Calculated properties

[r2SCAN] Mn5CdSe (P4/mmm): N(E) within ~0.4 eV of E_F = 0.670 states/eV per atom, largest single-site spin moment (m_max) = 3.846 μ_B
[HSE06] wurtzite CdS: calculated direct gap E_g,dir = 2.170 eV; vs measured: band gap = 2.4 eV (greenockite)
[r2SCAN] La₄Al₃FeO₁₂ (Im3̄m, cubic), biaxially strained by +1.2% in the (001) plane: largest single-site spin moment (m_max) = 4.101 μ_B
[PBE] BiRuFe₂O₆ (R3, rhombohedral): cell length a = 5.347 angstrom, length of lattice vector c = 14.37 angstrom, density ρ = 7.251 g/cc, mean distance to the closest neighbouring atom = 1.997 angstrom